DFT results

When GaP (F-43m) with Sc on 3.12% of the Ga sites (7.7×10²⁰ cm⁻³) (periodic array of neutral dopants, at the undoped r2SCAN lattice, no spin-orbit coupling) is calculated with TASK on r2SCAN geometries (remark: not checked against measurements), the doping-induced shift of the lowest level of the split conduction band edge is -0.175 eV, the unfolded spectral weight of the lowest component of the split conduction band minimum is 57 %, the doping-induced shift of the second-lowest level of the split conduction band edge is 0.117 eV, the Bloch spectral weight of the next-to-lowest level of the split CB edge is 22 %, the doping-induced shift of the third-lowest sublevel of the split conduction band edge is 0.282 eV and the spectral weight of the third-lowest CBM-derived level is 7 %.
When hexagonal AlN (P63mc) with Bi substituting for 2.78% of the N atoms (1.3×10²¹ cm⁻³) (neutral dopants in a periodic supercell, undoped r2SCAN lattice parameters, without SOC) is calculated with TASK on r2SCAN geometries (remark: not checked against measurements), the doping-induced shift of the lowest level of the split conduction band edge is -0.150 eV, the unfolded spectral weight of the lowest component of the split conduction band minimum is 82 %, the doping-induced shift of the second-lowest level of the split conduction band edge is 1.297 eV and the Bloch spectral weight of the next-to-lowest level of the split CB edge is 9 %.
We ran LAK on r2SCAN geometries on heavily doped AlSb (F-43m) with 3.12% substitution of Sb by S ([S] = 5.4×10²⁰ cm⁻³) (ordered neutral dopants, r2SCAN+rVV10 lattice parameters of the pristine host, spin-orbit coupling neglected) (remark: not checked against measurements; its carriers are neither clearly free nor bound; the conduction band edge is ill-defined) and found that its doping-induced shift of the lowest level of the split conduction band edge is -0.166 eV, its unfolded spectral weight of the lowest component of the split conduction band minimum is 33 %, its doping-induced shift of the second-lowest level of the split conduction band edge is 0.043 eV and its Bloch spectral weight of the next-to-lowest level of the split CB edge is 63 %.
When heavily Te-doped Si₃Ge (P-4m2) with 3.12% substitution on the Ge sublattice (3.8×10²⁰ cm⁻³) (neutral dopants arranged periodically in an ordered alloy, fixed undoped r2SCAN cell, without spin-orbit interaction) is calculated with HSE06 on r2SCAN geometries (remark: not checked against measurements), the doping-induced shift of the lowest level of the split conduction band edge is -0.321 eV, the unfolded spectral weight of the lowest component of the split conduction band minimum is 68 %, the doping-induced shift of the second-lowest level of the split conduction band edge is 0.191 eV and the Bloch spectral weight of the next-to-lowest level of the split CB edge is 24 %.
We ran r2SCAN on r2SCAN+rVV10 geometries on 2H-stacked MoSe₂ (P63/mmc) in which carbon substitutes for 2.08% of the selenium atoms (impurity density 6.7×10²⁰ cm⁻³) (ordered uncharged dopants in a bulk layered crystal, r2SCAN+rVV10-optimized lattice of the undoped material, spin-orbit effects ignored) (remark: not checked against measurements) and found that its doping-induced shift of the lowest level of the split conduction band edge is -0.408 eV, its unfolded spectral weight of the lowest component of the split conduction band minimum is 10 %, its doping-induced shift of the second-lowest level of the split conduction band edge is 0.048 eV and its Bloch spectral weight of the next-to-lowest level of the split CB edge is 80 %.
When heavily doped CdTe (F-43m) with 3.12% substitution of Cd by In ([In] = 4.5×10²⁰ cm⁻³) (ordered neutral dopants, r2SCAN+rVV10 lattice parameters of the pristine host, spin-orbit coupling neglected) is calculated with LAK on r2SCAN geometries (remark: not checked against measurements; its carriers are neither clearly free nor bound; the conduction band edge is ill-defined), the change in energy on doping of the lowest component of the split majority-spin conduction band edge is -0.238 eV, the spectral weight of the lowest-energy component of the split conduction band edge E_c for majority-spin electrons is 71 %, the shift ΔE of the second-lowest CBM-derived majority-spin level upon doping is 0.349 eV and the majority-spin spectral weight of the second-lowest split conduction-band-edge level is 28 %.
We ran HSE06 on r2SCAN geometries on titanium-doped 4H-SiC (P6_3mc) with [Ti_Si] = 7.6×10²⁰ cm⁻³ (1.56% of that sublattice) (periodic neutral impurity centers of 3m symmetry, pseudo-cubic site with a first shell of 4 C, pristine r2SCAN lattice vectors, non-SOC calculation) (remark: not checked against measurements; another form is close in energy, and other methods may prefer it) and found that its doping-induced shift of the lowest level of the split conduction band edge is -0.082 eV, its unfolded spectral weight of the lowest component of the split conduction band minimum is 47 %, its doping-induced shift of the second-lowest level of the split conduction band edge is 0.009 eV and its Bloch spectral weight of the next-to-lowest level of the split CB edge is 46 %.
We ran HSE06 on r2SCAN geometries on hexagonal AlN (P63mc) with Sn substituting for 2.78% of the Al atoms (1.3×10²¹ cm⁻³) (neutral dopants in a periodic supercell, undoped r2SCAN lattice parameters, without SOC) (remark: not checked against measurements; the conduction band edge is ill-defined) and found that its doping-induced shift of the lowest level of the split conduction band edge (minority spin) is -0.617 eV, its share of the minority-spin CBM spectral weight carried by the lowest split level is 60 %, its minority-spin CB edge shift (doped − undoped), second-lowest split level is 0.516 eV and its host CBM character of the second-lowest CBM-derived minority-spin level is 39 %.
We ran HSE06 on r2SCAN geometries on indium-doped diamond (Fd-3m, 1.56% of C sites substituted, 2.8×10²¹ cm⁻³) (neutral dopants in a periodic supercell, undoped r2SCAN lattice parameters, without SOC) (remark: not checked against measurements) and found that its doping-induced shift of the lowest level of the split conduction band edge (minority spin) is 0.013 eV, its share of the minority-spin CBM spectral weight carried by the lowest split level is 45 %, its minority-spin CB edge shift (doped − undoped), second-lowest split level is 0.101 eV and its host CBM character of the second-lowest CBM-derived minority-spin level is 44 %.
When heavily Te-doped Si₃Ge (P-4m2) with 1.56% substitution on the Ge sublattice (1.9×10²⁰ cm⁻³) (neutral dopants arranged periodically in an ordered alloy, fixed undoped r2SCAN cell, without spin-orbit interaction) is calculated with LAK on r2SCAN geometries (remark: not checked against measurements; its carriers are neither clearly free nor bound; the conduction band edge is ill-defined), the doping-induced shift of the lowest level of the split conduction band edge is -0.162 eV, the unfolded spectral weight of the lowest component of the split conduction band minimum is 76 %, the doping-induced shift of the second-lowest level of the split conduction band edge is 0.210 eV and the Bloch spectral weight of the next-to-lowest level of the split CB edge is 17 %.
We ran r2SCAN on r2SCAN+rVV10 geometries on 2H-stacked WS₂ (P63/mmc) in which manganese substitutes for 4.17% of the tungsten atoms (impurity density 7.7×10²⁰ cm⁻³) (3D bulk layered phase, charge-neutral ordered dopants, undoped r2SCAN+rVV10 cell, mm2 dopant site, no spin-orbit) (remark: not checked against measurements; another form is close in energy, and other methods may prefer it) and found that its change in energy on doping of the lowest component of the split majority-spin conduction band edge is 0.031 eV, its spectral weight of the lowest-energy component of the split conduction band edge E_c for majority-spin electrons is 64 %, its shift ΔE of the second-lowest CBM-derived majority-spin level upon doping is 0.223 eV and its majority-spin spectral weight of the second-lowest split conduction-band-edge level is 22 %.